First-principles data

Calculations on the reaction Ti-O + NH3 → Ti-NH2 + H-O of one molecule with one Ti-O bond in amorphous TiSi2O6 (at one 1.82 Å bond picked for a low transition state, with the attacked Ti bonded to 4 O, and the leaving O to 2 Ti at an angle of 131° to the bond) with r2SCAN on r2SCAN+rVV10 geometries (remark: not checked against measurements; a learned potential made the glass; the search is unsure in glasses with a metal) yield an initial-state energy (molecule next to the bond) referenced to the free gas and the bare glass of -0.73 eV.
Calculations on the reaction Zn-O + H2O → Zn-OH + H-O of one molecule with one Zn-O bond in ZnSnO3 in non-crystalline form (attack at Zn in 5-fold O coordination, breaking a typical 2.06 Å bond to O, which has 2 Sn and 2 Zn nearest neighbors and bond angles of 104°, 109° and 110° with that bond) with rev-vdW-DF2 on r2SCAN+rVV10 geometries (remark: not checked against measurements; a learned potential made the glass; other bonds change too; the search is unsure in glasses with a metal; the energy may include a settling of the glass) yield an initial-state energy (molecule next to the bond) referenced to the free gas and the bare glass of 1.23 eV.